DFT results

## BaCu2InS4 (I-42m), Ga-on-In substitution, substituted fraction x = 1/4
r2SCAN results
density of states within about 0.4 eV of the Fermi level: 0.363 states/eV per atom

## Rh6B2Sn3Bi2 (P-62m)
HSE03 results
density of states within about 0.4 eV of the Fermi level: 0.357 states/eV per atom

## Ta4V3Rh (P4/mmm), Mo-on-vanadium substitution (site 3 of 3), substituted fraction x = 1/12
HSE06 results
density of states within about 0.4 eV of the Fermi level: 0.796 states/eV per atom

## BaMg6Ga4 (P-6m2), neutral antisite Mg on the Ga sublattice (9-fold site), 33-atom supercell
HSE06 results
density of states within about 0.4 eV of the Fermi level: 0.288 states/eV per atom

## B2 PdCu (Pm-3m)
r2SCAN+SOC results
density of states within about 0.4 eV of the Fermi level: 1.036 states/eV per atom

## Sc2VIr5B2 (P4/mbm)
TM results
density of states within about 0.4 eV of the Fermi level: 0.449 states/eV per atom
spin polarisation near the Fermi level: 29.96 %
largest spin moment on one atom: 0.925 μB

## Mg2YPt9 (P4/mmm), Cu-on-Mg substitution, substituted fraction x = 1/4
r2SCAN+SOC results
density of states within about 0.4 eV of the Fermi level: 0.768 states/eV per atom

## BaPtAuAs2 (Cmme), Rb substituting for Ba, 1 in 6
r2SCAN results
density of states within about 0.4 eV of the Fermi level: 0.314 states/eV per atom

## Ba3Sr2Ca (Cmmm), neutral antisite Ba on the Sr sublattice, 24-atom supercell
rMS-RPBEl results
density of states within about 0.4 eV of the Fermi level: 1.477 states/eV per atom

## L12 FePd3, Au-on-Pd substitution, substituted fraction x = 1/24
mTASK results
density of states within about 0.4 eV of the Fermi level: 0.574 states/eV per atom
spin polarisation near the Fermi level: -34.57 %
largest spin moment on one atom: 3.741 μB

## Sn2Ge3 (Cm)
HSE06 results
density of states within about 0.4 eV of the Fermi level: 0.033 states/eV per atom

## Pd2Au3Cu (C2/m)
PBEsol results
density of states within about 0.4 eV of the Fermi level: 0.464 states/eV per atom

## Pd7Cu (Fm-3m), Zn-on-Cu substitution, substituted fraction x = 1/4
HSE06 results
remark: doubtful
density of states within about 0.4 eV of the Fermi level: 0.951 states/eV per atom

## VPtS4 (C2/m)
rVV10 results
density of states within about 0.4 eV of the Fermi level: 0.411 states/eV per atom
spin polarisation near the Fermi level: 44.44 %
largest spin moment on one atom: 1.014 μB

## BaCaZn (P4/nmm), Ag substituting for Zn, 1 in 8
HSE06 results
density of states within about 0.4 eV of the Fermi level: 0.819 states/eV per atom

## Sc2Pt4AlSi3 (P-4m2), Ge-on-Si substitution (8-fold site), substituted fraction x = 1/12
r2SCAN+SOC results
density of states within about 0.4 eV of the Fermi level: 0.478 states/eV per atom